Calculated properties

Crystal, Case, Functional, Remark, Result
aqueous cleavage of the Sn-O bond of Sn(CH3)(OH)2-OSn(OH)2CH3 (a cluster model of a tin-oxo resist) by Cl⁻, "3 additional explicit H₂O, etchant at 1 mol L⁻¹, path starting with binding of the new group at the metal center", ωB97M-V/C-PCM//B3LYP-D4, "this method missed its lab check; the change with temperature is unreliable; the metal has fewer neighbors than in many solids, so may react far more easily than its film; the metal may hold too few waters; ωB97M-V's barriers on metals are below measured ones; forms with a further bridge, which can be much lower, were left out", lg(k/s⁻¹) per bond from Eyring theory at 80 °C and c(etchant) = 1 mol/L 7.7
Ga–As bond cleavage in Ga(OH)₂(H₂O)-AsH₂ (a cluster model of GaAs) by OH⁻ in aqueous solution, "no further explicit waters, etchant at 1 mol/L, hydrolysis", ωB97M-V/C-PCM//B3LYP-D4, "this method missed its lab check; the change with temperature is unreliable; the metal has fewer neighbors than in many solids, so may react far more easily than its film; the metal may hold too few waters; with so few waters the separated reactants lie too high, so the etchant seems too reactive; ωB97M-V's barriers on metals are below measured ones", lg(k/s⁻¹) per bond from Eyring theory at 80 °C and c(etchant) = 1 mol/L -0.4
aqueous cleavage of the Ga-O bond of [Ga(OH)3-OSi(OH)3]⁻ (a cluster model of a silicate of Ga) by water, "3 extra explicit H2O, pure water, hydrolysis reaction", r2SCAN-D4/SMD//B3LYP-D4, "this method missed its lab check; the change with temperature is unreliable; the metal has fewer neighbors than in many solids, so may react far more easily than its film; the metal may hold too few waters; ωB97M-V's barriers on metals are below measured ones; forms with a further bridge, which can be much lower, were left out", log10 of the Eyring rate constant per bond (s⁻¹) in pure water at 80 °C 2.7; log10 of the Eyring rate constant per bond (s⁻¹) in pure water at 160 °C 3.0
water-induced Hf–N bond breaking at an oxidized hafnium nitride surface under aqueous conditions (cluster model: Hf(OH)₃-NHHf(OH)₃), "3 extra explicit H2O, pure water, hydrolysis reaction", PBE0-D3(BJ)/SMD//B3LYP-D4, "this method missed its lab check; the change with temperature is unreliable; the metal has fewer neighbors than in many solids, so may react far more easily than its film; the metal may hold too few waters; ωB97M-V's barriers on metals are below measured ones; forms with a further bridge, which can be much lower, were left out", log10 of the Eyring rate constant per bond (s⁻¹) in pure water at 80 °C 6.2; log10 of the Eyring rate constant per bond (s⁻¹) in pure water at 160 °C 7.6
Ge–Si bond cleavage in GeH₂(OH)-SiH₃ (a cluster model of SiGe) by OH⁻ in aqueous solution, "explicit solvation by 3 further H2O, 1 mol dm⁻³ etchant, by an associative mechanism", r2SCAN-D4/SMD//B3LYP-D4, this method missed its lab check; the change with temperature is unreliable; ωB97M-V's barriers for Ge and SiGe are far above those from measured etch rates, lg(k/s⁻¹) per bond from Eyring theory at 80 °C and c(etchant) = 1 mol/L -1.9
the aqueous cleavage of the Si-O bond of Si(OSiH3)F2-OSiH3 (a cluster model of SiO2) by water, "3 further explicit waters, in pure water, associative path", PBE0-D3(BJ)/SMD//B3LYP-D4, this method missed its lab check; the change with temperature is unreliable, log10 of the Eyring rate constant per bond (s⁻¹) in pure water at 80 °C 4.3; log10 of the Eyring rate constant per bond (s⁻¹) in pure water at 160 °C 4.4
the aqueous cleavage of the Ga-O bond of Ga(OH)2(H2O)-OSi(OH)3 (a cluster model of a silicate of Ga) by acid hydrolysis with H3O⁺, "3 further explicit waters, etchant at 1 mol/L, hydrolysis", LC-ωPBE-D3(BJ)/SMD//B3LYP-D4, "this method missed its lab check; the change with temperature is unreliable; the metal has fewer neighbors than in many solids, so may react far more easily than its film; the metal may hold too few waters; ωB97M-V's barriers on metals are below measured ones; forms with a further bridge, which can be much lower, were left out", lg(k/s⁻¹) per bond from Eyring theory at 80 °C and c(etchant) = 1 mol/L 6.9; lg(k/s⁻¹) per bond from Eyring theory at 160 °C and c(etchant) = 1 mol/L 5.8
Al–O scission reaction between HF and a water-solvated aluminum silicate cluster (Al(OH)₂(H₂O)-OSi(OH)₃), "3 additional explicit H₂O, etchant at 1 mol L⁻¹, path starting with binding of the new group at the metal center", ωB97M-V/C-PCM//B3LYP-D4, "this method missed its lab check; the change with temperature is unreliable; the metal has fewer neighbors than in many solids, so may react far more easily than its film; the metal may hold too few waters; ωB97M-V's barriers on metals are below measured ones; forms with a further bridge, which can be much lower, were left out", lg(k/s⁻¹) per bond from Eyring theory at 80 °C and c(etchant) = 1 mol/L 6.1
aqueous cleavage of the Si-O bond of SiF3-OB(OH)3⁻ (a cluster model of borosilicate glass) by acid hydrolysis with H3O⁺, "explicit solvation by 3 further H2O, 1 mol dm⁻³ etchant, by an associative mechanism", LC-ωPBE-D3(BJ)/SMD//B3LYP-D4, this method missed its lab check; the change with temperature is unreliable, lg(k/s⁻¹) per bond from Eyring theory at 80 °C and c(etchant) = 1 mol/L 7.9; lg(k/s⁻¹) per bond from Eyring theory at 160 °C and c(etchant) = 1 mol/L 6.8
oxidation of the Si-Ge bond in the SiGe cluster model Si(OH)₃-GeH₃ by aqueous peracetic acid, "explicit solvation by 3 extra waters, 1 molar etchant, oxidation in more than one elementary step", PBE0-D3(BJ)/SMD//B3LYP-D4, this method missed its lab check; the change with temperature is unreliable; ωB97M-V's barriers for Ge and SiGe are far above those from measured etch rates, lg(k/s⁻¹) per bond from Eyring theory at 80 °C and c(etchant) = 1 mol/L -1.0
HCl-mediated Ti–O bond scission in the TiO₂ model cluster Ti(OH)₃-OTi(OH)₃ in water, "with 3 extra waters treated explicitly, 1 mol L⁻¹ preassembled etchant, metal first coordinates the incoming group", LC-ωPBE-D3(BJ)/SMD//B3LYP-D4, "this method missed its lab check; the change with temperature is unreliable; the metal has fewer neighbors than in many solids, so may react far more easily than its film; the metal may hold too few waters; ωB97M-V's barriers on metals are below measured ones; forms with a further bridge, which can be much lower, were left out", per-bond log10 TST rate (rate in s⁻¹) for 1 M preassociated etchant at T = 80 °C 5.3
Si–N bond cleavage in Si(OH)₃-NHBH₂ (a cluster model of SiBN) by HF₂⁻ in aqueous solution, "explicit solvation by 3 further H2O, 1 mol dm⁻³ etchant, by an associative mechanism", r2SCAN-D4/SMD//B3LYP-D4, this method missed its lab check; the change with temperature is unreliable; ωB97M-V's Si-N barriers are far below those from measured etch rates, lg(k/s⁻¹) per bond from Eyring theory at 80 °C and c(etchant) = 1 mol/L 1.8